DFT results

compound	symmetry	system	functional	remark	substitution energy [eV]
tetragonal Ir<sub>2</sub>AgZn<sub>9</sub>	P4/mmm, tetragonal	substitutional nickel impurity at the zinc site (Ni<sub>Zn</sub>) (site 1 of 4), 1 of 36 replaced	DFT-PBEsol	-	-0.27
cubic Y<sub>2</sub>IrRh	Fm-3m, cubic	substitutional gold impurity at the iridium site (Au<sub>Ir</sub>), 1 of 8 replaced	DFT-r2SCAN	-	0.05
trigonal Zr<sub>3</sub>Ti<sub>3</sub>NiSb<sub>2</sub>	P31m, trigonal	substitutional vanadium impurity at the titanium site, 1 of 9 replaced	vdW-DF2	doubtful: it includes the strain energy of another functional's geometry	0.60
trigonal InGaAlSb<sub>3</sub>	P3m1, trigonal	substitutional lead impurity at the indium site (Pb<sub>In</sub>) (site 1 of 2), 1 of 6 replaced	PET-MAD-S 1.6 (machine-learned potential)	-	0.86
trigonal Hf<sub>4</sub>ZrS<sub>10</sub>	P-3m1, trigonal	substitutional tantalum impurity at the hafnium site (Ta<sub>Hf</sub>) (site 2 of 2), 1 of 12 replaced	rVV10	-	2.13
rhombohedral LiLa<sub>2</sub>FeO<sub>6</sub>	R-3, rhombohedral	substitutional bismuth impurity at the iron site (Bi<sub>Fe</sub>), 1 of 4 replaced	DFT-HSE06	not the ground state	2.21
Mo2GaC MAX phase	P63/mmc	Pd substituting for Ga, 1 in 8	DFT-PBEsol	-	0.52
triclinic Sn<sub>5</sub>Ge<sub>2</sub>Si<sub>5</sub>	P1, triclinic	substitutional lead impurity at the tin site (Pb<sub>Sn</sub>) (site 1 of 5), 1 of 10 replaced	DFT-HSE06	doubtful: it includes the strain energy of another functional's geometry	0.57
triclinic Sc<sub>8</sub>CuC<sub>4</sub>	P-1, triclinic	substitutional magnesium impurity at the scandium site (Mg<sub>Sc</sub>) (site 1 of 2), 1 of 16 replaced	PET-OMat-S (machine-learned potential)	-	0.82
triclinic disilver dichromate	P-1, triclinic	substitutional molybdenum impurity at the chromium site (Mo<sub>Cr</sub>) (site 1 of 2), 1 of 8 replaced	DFT-PBEsol	doubtful: the cells may differ in a second way, such as a distortion that only some of them made, so their differences needn't come from the stated change	-0.47
monoclinic Au<sub>4</sub>In<sub>3</sub>SnSb<sub>4</sub>	Cm, monoclinic	substitutional silver impurity at the indium site (Ag<sub>In</sub>) (next to 4 Au, 3 Sb and 3 Sn), 1 of 9 replaced	DFT-PBEsol	-	0.16
tetragonal MoCo<sub>3</sub>Si<sub>5</sub>	I-4m2, tetragonal	substitutional ruthenium impurity at the cobalt site (Ru<sub>Co</sub>) (next to 8 Si), 1 of 12 replaced	DFT-r2SCAN	-	0.52
Mo3Cr	Pm-3n	Co substituting for Cr, 1 in 8	MACE-MPA-0 (machine-learned potential)	-	-0.32
orthorhombic LaPdCuSn<sub>2</sub>	Cmme, orthorhombic	substitutional cobalt impurity at the palladium site (Co<sub>Pd</sub>), 1 of 6 replaced	DFT-r2SCAN	-	1.36
orthorhombic ZrPdSi	Pnma, orthorhombic	substitutional indium impurity at the palladium site (In<sub>Pd</sub>), 1 of 8 replaced	DFT-PBEsol	-	2.41
monoclinic Ag<sub>5</sub>Cu<sub>4</sub>	C2/m, monoclinic	substitutional platinum impurity at the silver site (Pt<sub>Ag</sub>) (site 2 of 3), 1 of 20 replaced	DFT-HSE06	doubtful: it includes the strain energy of another functional's geometry	-0.46
Pb3CdSn2Se6	P1	Bi substituting for Pb (site 1 of 3), 1 in 6	DFT-HSE06	doubtful: it includes the strain energy of another functional's geometry	1.19
KSe	P-62m	Cs substituting for K (site 1 of 2), 1 in 18	DFT-r2SCAN	-	0.17
HgZn2S3	R3	Te substituting for S (site 2 of 4), 1 in 24	DFT (LDA)	doubtful: it includes the strain energy of another functional's geometry	0.95
hexagonal LiO	P63/mmc	Ag substituting for Li (site 2 of 2), 1 in 16	DFT (LDA)	-	6.18
B2PAs	Cm	S substituting for P, under +1.2% of biaxial strain in the (10-10) plane ({211} on the underlying cubic axes), 1 in 9	mBEEF	doubtful: it includes the strain energy of another functional's geometry	2.16
monoclinic Hg<sub>2</sub>Zn<sub>2</sub>S<sub>3</sub>Se	Cm, monoclinic	substitutional bismuth impurity at the selenium site (Bi<sub>Se</sub>), 1 of 4 replaced	DFT-PBEsol	-	2.34
tetragonal CuGa<sub>2</sub>AsSe<sub>2</sub>	I-4m2, tetragonal	substitutional bromine impurity at the selenium site (Br<sub>Se</sub>), 1 of 10 replaced	r2SCAN+D4	-	1.12
NbW3Se5Te3	P3m1	P substituting for Se (site 3 of 5), 1 in 15	DFT-r2SCAN	doubtful: it includes the strain energy of another functional's geometry	1.18